Calculations on the transition state of the gas-phase reaction Si(CH3)3(OCH3) + Si(OH)(CH3)(OSiH3)2 → Si(CH3)(OSiH3)2(OSi(CH3)3) + CH3OH (singlet path; second reactant: a molecular model of a silanol beside a methyl; surface modeled: a low-k organosilicate) with ωB97X-D3(BJ) yield an incipient H–O bond distance of 1.05 Å and a Mayer bond index for the forming H-O bond of 0.72.
With ωB97X-D3(BJ), we obtain for the transition state (TS) of the reaction Si(OCH3)3(CH2CH2CH3)(g) + SiF(OH)(OSiH3)2(g) → Si(OCH3)2(CH2CH2CH3)(OSiF(OSiH3)2)(g) + CH3OH(g) (singlet path; second reactant: a molecular model of a silanol beside a fluoride; surface modeled: silica) an incipient H–O bond distance of 1.13 Å and a Mayer bond index for the forming H-O bond of 0.55.
Calculations on the bimolecular gas-phase addition step H2O + MoO2Cl2 → MoO(OH)2Cl2 with ωB97X-D3(BJ) yield a H···O separation in the product after cleavage of this bond of 4.08 Å, a BO_Mayer(H–O) of the broken bond in the product of 0.00, a Mo–O internuclear separation for the product's new bond of 1.85 Å, a Mayer bond index for the Mo-O bond formed in the product of 1.11, a H–O internuclear separation for the product's new bond of 0.97 Å and a Mayer bond index for the H-O bond formed in the product of 0.94.
Calculations on the gas-phase reaction MoOF4 + Si(OH)(CH3)(OSiH3)2 → Mo(OSi(CH3)(OSiH3)2)(OH)F4 (second reactant: a molecular model of a silanol beside a methyl; surface modeled: a low-k organosilicate) with ωB97X-D3(BJ) yield a H···O separation in the product after cleavage of this bond of 4.10 Å, a BO_Mayer(H–O) of the broken bond in the product of 0.00, a Mo–O internuclear separation for the product's new bond of 1.80 Å, a Mayer bond index for the Mo-O bond formed in the product of 1.14, a H–O internuclear separation for the product's new bond of 0.97 Å and a Mayer bond index for the H-O bond formed in the product of 0.93.